Calculated properties

cyclo[C(CH2CH3)(O)CCCHCH] adsorbed on Ru(10-15) by rev-vdW-DF2 -> shortest bond from adsorbate O to surface Ru 2.01 Å, shortest bond from adsorbate C to surface Ru 2.01 Å, longest C-C bond length within the adsorbate 1.54 Å, C-O bond length within the adsorbate 1.46 Å